First-principles data

According to r2SCAN meta-GGA, an isolated Sb solute atom in YNi₂Si in Pnma (remark: it replaces Si; with a chemical potential of -1.57 eV for the replaced atom) has an enthalpy of dissolution of the solute from its elemental form of -0.80 eV.

At the r2SCAN meta-GGA level, an isolated Si solute atom in Eu₂Mn₅Al₁₂ in R3̄m (remark: it replaces Mn; with a chemical potential of -0.49 eV for the replaced atom) shows an enthalpy of dissolution of the solute from its elemental form of -0.08 eV.